First-principles data

compound, symmetry, functional, E_form [eV atom⁻¹]
ScPS4, "P-1, triclinic", r2SCAN+D3(BJ)-ATM, -1.18
Ca4Cu4As2BiSb, "Imm2, orthorhombic", PET-OMat-S (machine-learned potential), -0.64